Calculated properties

[r²SCAN+D3(BJ)-ATM] C2N2S2Se (Pnma, no. 62), biaxial ε∥ = +1.2%, (001) plane: conduction-band effective mass = 0.80 m0
[vdW-DF-cx] inverse spinel Mg2TiO4 (Imma, no. 74): conduction-band effective mass = 1.46 m0
[DFT-r2SCAN] RbAuF6 (R-3m, no. 166) (remark: doubtful): conduction-band effective mass = 3.05 m0
[rVV10] GeI3F (Pnma, no. 62), at 4.5 GPa: conduction-band effective mass = 0.48 m0
[r²SCAN+D3(BJ)-ATM] C6H9N3S2 (P21, no. 4), (001)-plane biaxial strain: +2.4%, cell clamped out of plane: conduction-band effective mass = 2.78 m0
[rev-vdW-DF2] SnCl3Br (Pmn21, no. 31), at 1 GPa: conduction-band effective mass = 0.64 m0
[DFT-PBEsol] LaLiCdAs2 (P3m1), -0.75% biaxial strain in the (0001) plane: conduction-band effective mass = 0.40 m0
[DFT-PBEsol] Mg2Al2O5 (P63/mmc, no. 194): conduction-band effective mass = 0.34 m0
[DFT-PBEsol] PtN2 (Pa-3), +1.5% uniaxial strain along [001], other dimensions held (remark: doubtful): conduction-band effective mass = 0.57 m0
[optB88-vdW] PoBiBr (P3m1, no. 156), uniaxial strain ∥ [11-20]: +3%: conduction-band effective mass = 0.13 m0
[r²SCAN+D3(BJ)] Y4Bi2Se9 (P-1, no. 2), keeping the Bi2Sb4Se9 lattice (remark: doubtful): conduction-band effective mass = 0.62 m0
[MS-PBEl] Sr2Ca2Sb2S (I4/mmm, no. 139), shear strain of +4.5% between the [001] and [110] directions: conduction-band effective mass = 0.29 m0
[WC] Hg3Pb2S2Te3 (Cm, no. 8): conduction-band effective mass = 0.31 m0
[DFT-HSE06] Cd2HgMgTe4 (Cm): conduction-band effective mass = 0.10 m0
[DFT-HSE06] delafossite ScCuO2 (R-3m, no. 166), biaxial ε∥ = +4.5%, (11-20) plane: conduction-band effective mass = 0.66 m0
[HSEsol] NaMgAsO4 (I-4): conduction-band effective mass = 0.47 m0
[HSE06+D3(BJ)] C12H16ZnN2S8 (C2/m, no. 12): conduction-band effective mass = 2.19 m0
[DFT (LDA)] Al5PSb4 (R3m) (remark: doubtful: the gap is so narrow that the bands may be inverted): conduction-band effective mass = 0.14 m0
[DFT-r2SCAN] Ca2SiSe4 (P21/m): conduction-band effective mass = 0.63 m0
[r²SCAN+D3(BJ)] CS14 (R-3m, no. 166), biaxial ε∥ = +3%, (0001) plane: conduction-band effective mass = 0.59 m0
[HISS] CO2 (Pbcn, no. 60), at 2 GPa: conduction-band effective mass = 0.73 m0
[mBJ] Rb2KAg3Sb2 (R-3m), +2% biaxial strain in the (10-10) plane: conduction-band effective mass = 0.40 m0
[r²SCAN+rVV10] ZrS3 (P21/m, no. 11), uniaxial strain ∥ [001]: -0.75%: conduction-band effective mass = 0.75 m0
[r²SCAN+D3(BJ)] C18H14O2S2 (P-1, no. 2), at 4 GPa (remark: doubtful): conduction-band effective mass = 0.89 m0
[DFT-PBEsol] Sr3HfTiO7 (I4mm): conduction-band effective mass = 0.65 m0
[DFT-r2SCAN] fergusonite YNbO4 (C2/c, no. 15), shear strain of +2.25% between the [100] and [010] directions (remark: doubtful): conduction-band effective mass = 1.63 m0
[DFT-PBEsol] GeSi13 (Cm), +1.6% uniaxial strain along [010], other dimensions held: conduction-band effective mass = 0.27 m0
[r²SCAN+D3(BJ)] NaHSe (Ama2, no. 40) (remark: doubtful: it relaxed to a cell whose proportions differ from the given one's by over 8%): conduction-band effective mass = 0.32 m0
[DFT (LDA)] TiSiC2 (P63mc, no. 186): conduction-band effective mass = 0.35 m0
[r²SCAN+rVV10] C14H8N2 (P21, no. 4) (remark: doubtful: this method may have relaxed the cell to another structure than the given one): conduction-band effective mass = 2.25 m0
[DFT-HSE06] HfPoSe4 (P2/m) (remark: doubtful): conduction-band effective mass = 0.30 m0
[GLLB-SC] chalcopyrite ZnSiP2 (I-42d), -1.6% biaxial strain in the (110) plane: conduction-band effective mass = 0.36 m0; vs experimental value: unstrained ZnSiP2 (I-42d): electron mass 0.4 m_e (single crystal)